Simulation summary

Calculations on La2AlI3 [P-3m1] with r2SCAN yield a width of the hyperbolic energy window of 0.02 eV, a C*ab of 5, a L* colour parameter of 53, a CIE a* of 5, a b* component in CIE L*a*b* color space of 0.0 and a plasma energy (minimum over polarisation directions) of 0.14 eV.
Calculations on Sc2SiSe [Cmcm] with r2SCAN yield a width of the hyperbolic energy window of 0.00 eV, a C*ab of 5, a L* colour parameter of 68, a CIE a* of 4, a b* component in CIE L*a*b* color space of 3 and a plasma energy (minimum over polarisation directions) of 2.04 eV.
Calculations on LiSnSb [P4/nmm] with r2SCAN yield a width of the hyperbolic energy window of 0.00 eV, a C*ab of 2, a L* colour parameter of 92, a CIE a* of 0.00, a b* component in CIE L*a*b* color space of 1 and a planar-surface αs of 21 %.
Calculations on Si3C2 [I41/amd] with r2SCAN+rVV10 yield a width of the hyperbolic energy window of 0.38 eV, a C*ab of 24, a L* colour parameter of 59, a CIE a* of 9, a b* component in CIE L*a*b* color space of 22 and a plasma energy (minimum over polarisation directions) of 2.72 eV.